compound & symmetry & case & theory & remark & electron effective mass [m0] \\
\hline
MgCdZn2S4 & I-42m & +0.75% biaxial strain in the (001) plane & HSE06 & - & 0.21 \\
Mg2CdHgTe4 & I-4 & +1.5% biaxial strain in the (001) plane & r2SCAN & - & 0.15 \\
Ca2AuO2Cl & R-3m & - & HSE06 & - & 0.53 \\
NaBaZnBi & F-43m & - & TASK & - & 0.21 \\
AgH2OCl & Pmma & +2% biaxial strain in the (001) plane, other dimensions held & r2SCAN & - & 0.39 \\
InBN2 & P3m1 & on the lattice of GaBN2 & PBEsol & - & 0.31 \\
Sr2CdH6 & P-3m1 & on the lattice of Sr2MgH6 & r2SCAN & - & 0.35 \\
C4H16B5NO11 & P1 & +1.5% biaxial strain in the (001) plane & r2SCAN+D3(BJ) & doubtful: the cell isn't fully relaxed & 0.71 \\
PdSnS2Te & C2/m & - & r2SCAN+rVV10 & - & 0.31 \\
monoclinic Y2O3 & C2/m & at 5 GPa & GLLB-SC & - & 1.16 \\
C7H5P & Pc & +0.5% uniaxial strain along [010] & rVV10 & - & 2.12 \\
rhombohedral BiAlO3 & R3c & +2% biaxial strain in the (10-10) plane, other dimensions held & r2SCAN & - & 0.37 \\
InGaAl5P7 & R3m & - & HSE06 & - & 0.33 \\
ZrP2O6H2 & P-3m1 & -1.6% biaxial strain in the (0001) plane & HLE17 & doubtful & 1.67 \\
Pb2Zn2SSe3 & Cm & - & SCAN+rVV10 & doubtful & 0.27 \\
Zn3P2O8 & P-1 & - & r2SCAN & - & 0.43 \\